Sn₃CuTi₅ [P6₃/mcm, No. 193] was studied in r2SCAN+rVV10, where its density equals 6.89 g/cm³, its energy above competing phases equals -16 meV/atom, its cohesive energy equals 4.76 eV/atom and its states at Fermi level equals 0.64 per eV per atom.

Within r2SCAN, C [Fd3̄m, No. 227] is found to have a density of 3.54 g/cm³, an energy above competing phases of 113 meV/atom and a cohesive energy of 7.50 eV/atom. In experiments on it, the density is 3.52 g/cm³ (diamond, 300 K) and the cohesive energy is 170 kcal/mol (diamond, heat of vaporization).

Within r2SCAN, AlNb₂ZrC₂ [R3̄m, No. 166] is found to have a density of 6.42 g/cm³, an energy above competing phases of 21 meV/atom, a cohesive energy of 6.95 eV/atom and a states at Fermi level of 0.35 per eV per atom.

Within r2SCAN, ScLuO₃ [R3c, No. 161] is found to have a density of 7.10 g/cm³, an energy above competing phases of 39 meV/atom and a cohesive energy of 7.20 eV/atom.

Cr₇Zn₂Se₃S₆ [P3̄1m, No. 162] was studied in r2SCAN, where its density equals 5.00 g/cm³, its energy above competing phases equals 117 meV/atom, its cohesive energy equals 3.67 eV/atom and its states at Fermi level equals 0.35 per eV per atom.

ReTi₂N [R3̄m, No. 166] was studied in r2SCAN, where its density equals 9.82 g/cm³, its energy above competing phases equals 139 meV/atom, its cohesive energy equals 6.51 eV/atom and its states at Fermi level equals 0.35 per eV per atom.

Within r2SCAN, Ta₅B₆ [Cmmm, No. 65] is found to have a density of 13.76 g/cm³, an energy above competing phases of 13 meV/atom, a cohesive energy of 7.83 eV/atom and a states at Fermi level of 0.25 per eV per atom.

Within r2SCAN, Ta₆LiC₆F₂ [P4̄m2, No. 115] is found to have a density of 11.74 g/cm³, an energy above competing phases of 47 meV/atom, a cohesive energy of 7.65 eV/atom and a states at Fermi level of 0.20 per eV per atom.